According to r²SCAN-L, Mg2Au3AgHg3 [Cm] has a DOS within ~0.4 eV of EF of 0.248 states/eV per atom.
At the TM level, Mn substituting for Rh in CaRhN [P42/mmc] (1 in 8) shows a DOS within ~0.4 eV of EF of 0.402 states/eV per atom, a spin polarisation near the Fermi level of -0.18 %, a net spin magnetic moment per cell of 2.667 μB and a largest local spin magnetic moment μ_spin of 3.219 μB.
According to TASK, HfOsAs [P31m] has a DOS within ~0.4 eV of EF of 0.399 states/eV per atom.
At the BEEF-vdW level, Ba2RhAgN [P4/mmm] shows a DOS within ~0.4 eV of EF of 0.436 states/eV per atom.
According to r²SCAN+rVV10, a Cl atom occupying a Ni lattice site (ClNi) (site 2 of 2) in T′-La4Ni3O8 (substitution level 1/6) has a DOS within ~0.4 eV of EF of 0.200 states/eV per atom, a spin polarisation near the Fermi level of -45.26 %, a net spin magnetic moment per cell of 3.499 μB and a largest local spin magnetic moment μ_spin of 1.447 μB.
According to DFT-PBEsol, Na substituting for Ti in Ti2Rh [I4/mmm] (1 in 18) has a DOS within ~0.4 eV of EF of 0.822 states/eV per atom.
According to r²SCAN+SOC, an As atom occupying an Al lattice site (AsAl) (next to 6 Al and 8 Ru) in Ru2Al3 [I4/mmm] (dopant: As, 16.7%) (remark: doubtful: the average over energy may be far from the value at the Fermi level itself, and can even change the other way) has a DOS within ~0.4 eV of EF of 0.299 states/eV per atom.
At the DFT-PBEsol level, a neutral Mg-on-Pt antisite (next to 4 Mg and 8 Pt) in MgPt3 [Cmmm] (32-atom cell) shows a DOS within ~0.4 eV of EF of 0.582 states/eV per atom.
At the vdW-DF2 level, a Si atom occupying a Ge lattice site (SiGe) in GaGeSb [P-3m1] (substitution level 1/8) shows a DOS within ~0.4 eV of EF of 0.183 states/eV per atom.
At the DFT-HSE06 level, Hf2RuRh [Fm-3m] shows a DOS within ~0.4 eV of EF of 0.611 states/eV per atom.
According to SCAN, a Pt atom occupying a Cu lattice site (PtCu) in AuCu2InSn4 [P-3m1] (substitution level 1/8) has a DOS within ~0.4 eV of EF of 0.404 states/eV per atom.
According to DFT-PBEsol, a neutral vacancy on the Al sublattice (VAl) in AuCu3Al2 [C2/c] (48-atom host supercell) has a DOS within ~0.4 eV of EF of 0.240 states/eV per atom.